pyrite-type MgSe2, O on the Se site (O_Se) by r2SCAN with HSE06 band edges → 0–0 transition energy for hole capture starting from charge state -2 1.46 eV, lattice relaxation energy for hole capture by the -2 charge state 0.50 eV, average phonon energy for hole capture in charge state -2 24 meV, S (Huang–Rhys, lower bound) for h⁺ capture at q = -2 20.9, classical activation energy for non-radiative capture of a hole by the defect with charge -2 0.46 eV, vertical emission energy for radiative hole capture by the -2 state 0.96 eV